DFT results

When a sheet of Mg2Sb2Se5S is calculated with PBE (remark: doubtful: the cell and its end members may not have kept one structure), the enthalpy of mixing from the two-dimensional end members MgSbSe3 and MgSbS3 of the same structure type is -0.016 meV per atom.

We ran PBE on SnPb2SiGe4 in Amm2 and found that its average nearest-neighbor distance around Pb (CN = 4) is 2.753 Å.

We ran PBE+D3 on the (11-20) surface of Ca2NBr in R-3m (3.7 Å film) and found that its electron affinity is 1.68 eV.

When a Pb4S2SeTe(100) slab in C2/m, No. 12 (14.1 Å thin film) is calculated with PW91, the ionization energy is 5.32 eV.

We ran PBEsol on substitutional Br on the S site (site 1 of 3) in Sn4Se5S3 in Cm, No. 8 (1 of 6 replaced) and found that its calculated max. energy gap near EF is 0.205 eV and its calculated energy gap between occupied and unoccupied states is 0.000 eV.

When a sheet of 1T-HfS2 in P-3m1 (2 layers) is calculated with HSE06, the calculated minimum direct band gap is 2.915 eV.

We ran r2SCAN on In substituting for Sn (site 1 of 2) in Ag5HgSn2 in Pm (1 in 8) and found that its a-axis length is 5.346 Å, its unit-cell parameter b is 4.824 Å, its length of lattice vector c is 6.080 Å, its mean dopant–neighbour distance over the 12 closest atoms is 3.014 Å and its per-atom volume change ΔV/V0 is -0.425 %.

When RuPd2NiGe2 in P-4m2 is calculated with LDA, the electronic density of states near the Fermi level (within about 0.2 eV) is 0.794 states/eV per atom.

We ran r2SCAN on a TaTiHfN3(11-20) slab in P3m1, No. 156 (6.1 Å thin film) and found that its electronic density of states near the Fermi level (within about 0.2 eV) is 0.513 states/eV per atom.

When a nanosheet of B2O3 in R-3c, No. 167 (1L nanosheet) is calculated with LDA, the electron effective mass is 0.61 m0.

We ran PBEsol on a nanosheet of Bi4Sb2Te9 and found that its ionization energy is 5.16 eV.

When VEuSe4 in I41/amd, No. 141 is calculated with PBEsol, the a-axis length is 9.457 Å, the length of lattice vector c is 7.522 Å, the crystal density is 5.122 g/cm3, the average nearest-neighbor distance is 2.363 Å and the average nearest-neighbor distance around Eu (CN = 8) is 3.009 Å.

We ran PBE+D3(BJ) on a neutral interstitial O atom in MoNbS2Se2 in P3m1, No. 156 (24-atom supercell at -0.8% (0001) epitaxial strain) and found that its largest atomic shift in the host crystal is 0.528 Å.

We ran HSE06 on TiZr2HfO8 in I-4, No. 82 and found that its calculated VBM–CBM gap is 5.12 eV.

We ran PBEsol+D3(BJ) on In2PSb in P-4m2, No. 115 (remark: doubtful) and found that its elastic tensor component C44 is 30.78 GPa, its Hill-averaged Poisson ratio is 0.324 and its empirically predicted hardness HV is 3.504 GPa.

When the neutral Ti vacancy in TiHfO4 in Pmn21, No. 31 (24-atom host supercell) is calculated with vdW-DF2, the calculated max. energy gap near EF is 1.389 eV and the calculated energy gap between occupied and unoccupied states is 0.728 eV. In the lab, TiHfO4 (orthorhombic, Pbcn) shows an optical gap of 3.42 eV (film, as deposited, indirect allowed transition, XPS Hf:Ti 0.48:0.52, optical absorption).

When substitutional Cl on the S site (site 3 of 3) in a sheet of TaHf3S3Se5 (doped with 16.7% chlorine) is calculated with PBE, the E_vac − EF is 4.85 eV.

When the (11-20) surface of SiGe in P3m1 (5.9 Å film, hydrogen-capped) is calculated with PBE, the electron affinity is 3.20 eV.

When substitutional Cu on the Zn site in zinc-blende ZnS in F-43m, No. 216 (doped with 25% copper) is calculated with PBE (remark: doubtful), the net magnetic moment of the simulation cell (spin only) is 0.312 μ_B and the maximum local spin moment is 0.121 μ_B.

We ran PET-OMat-S (machine-learned potential) on an Al2PAs(11-20) slab in R3m, No. 160 (5.9 Å thin film) and found that its surface energy σ is 0.82 J m-2.

When a (11-20) slab of InN (approximately 7 Å thick, with Al on the outermost In sites) is calculated with PBE, the electron affinity is 4.40 eV.

When ZrCl3 in P63/mcm, No. 193 is calculated with vdW-DF-cx, the electronic density of states near the Fermi level (within about 0.4 eV) is 0.312 states/eV per atom.

We ran rev-vdW-DF2 on MgZn3I8 in P-3m1 and found that its elastic tensor component C33 is 24.67 GPa, its elastic tensor component C44 is 5.35 GPa, its ω_max(Γ) of the simulation cell is 221.9 1/cm, its alloy formation enthalpy from the P-3m1 parent compounds MgI2 and ZnI2 is 3.518 meV per atom and its Hill-averaged Poisson ratio is 0.289.

When the neutral O vacancy (2-fold site) in TaCuO3 in Cmcm, No. 63 (30-atom host supercell, chemical potentials taken from the elemental phases) is calculated with PBE, the ΔEf is 5.27 eV.